Calculated properties

S substituting for O near the interface of amorphous HfO2 on single-layer MoS2 (at a depth of 1.2 Å in amorphous HfO2 from interface 1, 3-fold coordinated by Hf) was studied in HISS (remark: one site in one model; a metastable level in HSE06; includes a wider rearrangement of the stack; the same calculation in HSE06 missed its lab check), where its energy separation from the monolayer MoS2 VBM up to the (+2/+1) transition level equals 1.73 eV, its energy separation from the monolayer MoS2 VBM up to the (+2/0) transition level equals 1.24 eV and its energy separation from the monolayer MoS2 VBM up to the (+1/0) transition level equals 0.74 eV. Within TASK, interstitial H near the interface of amorphous Al2O3 on monolayer MoS2 (0.3 Å into the monolayer MoS2 from interface 2, bonded to 1 O at charge +1, bonded to 1 S at charge -1) (remark: one site in one model; one charge is only metastable; includes a wider rearrangement of the stack; its depth differs with its charge; the same calculation in HSE06 missed its lab check) is found to have an energy separation from the monolayer MoS2 VBM up to the (+1/0) transition level of 4.87 eV and an energy separation from the monolayer MoS2 VBM up to the (+1/-1) transition level of 3.37 eV. H_i near the a-SiO2/1L-MoS2 interface (ML MoS2, d = 0.4 Å from interface 1, coordinated by 1 O for q = +1 and by 1 H for q = -1) was studied in HISS (remark: one site in one model; a metastable level in HSE06; the defect moves or rebonds away from this site; its depth differs with its charge; the same calculation in HSE06 missed its lab check), where its energy separation from the monolayer MoS2 VBM up to the (0/-1) transition level equals 1.87 eV.